First-principles data

O vacancy with 2 F added, near the interface between amorphous SiO₂ and the amorphous InGaZnO₄ beneath it (model 2), 1.7 Å from interface 1 on the amorphous SiO₂ side
functional: r²SCAN
remark: one site in one model; includes a wider rearrangement of the stack; not checked against measurements
binding energy (positive if bound) relative to 2 separate atoms of interstitial F 5.4 Å into the amorphous SiO₂, Fermi level at the VBM of amorphous InGaZnO₄: 5.94 eV
binding energy (positive if bound) relative to 2 separate atoms of interstitial F 5.4 Å into the amorphous SiO₂, Fermi level at mid-gap of amorphous InGaZnO₄: 7.45 eV